First-principles data

PBEsol gives the point defect Au_Cd (q = 0) in CdAuCsSe2 (#12) (30-atom cell, from the pure elements) an E_f of 1.92 eV. PET-OMat-S (machine-learned potential) gives the point defect Au_Co (q = 0) in AuCo4Sc (#216) (24-atom cell, from the pure elements) an E_f of 0.21 eV. LDA predicts that the point defect Sb_i (q = 0) in ordered Sc5Sb1.5As1.5 (#189) (32-atom cell, from the pure elements) (remark: doubtful: it includes the strain energy of another functional's geometry) has an E_f of -2.30 eV. optB86b-vdW predicts that the point defect Ge_Si (q = 0) in ordered Ge0.2Si0.8O2 (#22) (30-atom cell, from the pure elements) (remark: doubtful: it includes the strain energy of another functional's geometry) has an E_f of 4.07 eV. r2SCAN+rVV10 gives the point defect Vac_V (q = 0) (site 2 of 5) in Al3MnV12 (#47) (32-atom cell, from the pure elements) an E_f of 2.46 eV. r2SCAN-L gives the point defect V_O (q = 0) (site 5 of 6) in CuMg2TeO6 (#1) (30-atom cell, from the pure elements) (remark: doubtful: it includes the strain energy of another functional's geometry) an E_f of 3.33 eV. r2SCAN gives the point defect V_Te (q = 0) (next to 1 Mo and 2 Ta) in Mo3TaSe6Te2 (#8) (24-atom cell, from the pure elements) (remark: doubtful: it includes the strain energy of another functional's geometry) an E_f of 1.78 eV. LDA gives the point defect V_Se (q = 0) (site 1 of 7) in ordered CdS0.125Se0.875 (#156) (48-atom cell, from the pure elements) (remark: doubtful: it includes the strain energy of another functional's geometry) an E_f of 3.20 eV. HSE06 gives the point defect V_Ru (q = 0) in Ru2LaGeP (#107) (25-atom cell, from the pure elements) (remark: doubtful: it includes the strain energy of another functional's geometry) an E_f of 2.24 eV. r2SCAN predicts that the point defect V_Fe (q = 0) in CoFeTi2Sb2 (#122) (24-atom cell, from the pure elements) has an E_f of 0.41 eV. LDA predicts that the point defect V_Si (q = 0) (site 1 of 4) in ordered Ge0.3Si0.7 (#119) (50-atom cell, Si-rich) (remark: doubtful: it includes the strain energy of another functional's geometry) has an E_f of 4.04 eV. PET-OMAD-S (machine-learned potential) predicts that a neutral Ca vacancy in Ca2MgPt4Al3 (P-4m2) (40-atom cell, from the pure elements) has an E_f of 3.11 eV. PBEsol predicts that the point defect V_Cu (q = 0) (next to 4 Co, 6 Cu and 2 Ni) in Cu4NiCo3 (#38) (32-atom cell, from the pure elements) has an E_f of 1.49 eV. HSE06 predicts that the point defect Cd_Zn (q = 0) (site 1 of 5) in Zn5CdMgO7 (#160) (42-atom cell, from the pure elements) (remark: doubtful: it includes the strain energy of another functional's geometry) has an E_f of 1.35 eV. BLYP gives a neutral Fe-on-Zn antisite in WFe4Zn (F-43m) (24-atom cell, from the pure elements) (remark: doubtful: it includes the strain energy of another functional's geometry) an E_f of -0.19 eV. r2SCAN predicts that a neutral Ga vacancy (5-fold site) in Ca2Ir4Ga3Sn (P-4m2) (30-atom cell, from the pure elements) has an E_f of 3.26 eV. PET-MAD-S 1.6 (machine-learned potential) predicts that the point defect V_Pt (q = 0) (site 4 of 5) in Cu3Pt5 (#1) (24-atom cell, Cu-rich) has an E_f of 1.08 eV. r2SCAN predicts that a neutral Ga vacancy in Ta6GaSb (Pm-3) (32-atom cell, from the pure elements) has an E_f of 4.70 eV. SevenNet-0 (machine-learned potential) predicts that a neutral O vacancy (next to 2 Ti) in CaTi2IrO8 (Cmmm) (24-atom cell, from the pure elements) has an E_f of 0.35 eV. MS0 predicts that the point defect V_Pd (q = 0) in Cu4Pd2Ca2P5 (#139) (26-atom cell, from the pure elements) (remark: doubtful: it includes the strain energy of another functional's geometry) has an E_f of 0.69 eV. r2SCAN predicts that the point defect Sc_i (q = 0) in PdScSi (#157) (27-atom cell, from the pure elements) (remark: doubtful) has an E_f of 3.39 eV. r2SCAN gives the point defect V_F (q = 0) in TcRb2F6 (#164) (27-atom cell, from the pure elements) an E_f of 4.59 eV. r2SCAN gives a neutral Nb-on-W antisite in Nb6WAl (Pm-3) (32-atom cell, from the pure elements) an E_f of 0.15 eV. HSE06+D3(BJ) gives the point defect V_Te (q = 0) (site 2 of 2) in PtHf3S4Te4 (#10) (24-atom cell, from the pure elements) (remark: doubtful: it includes the strain energy of another functional's geometry) an E_f of 3.28 eV.